compound	symmetry	method	magnetic moment [μB/atom]
Eu3P3N7	P2/c	r²SCAN	1.62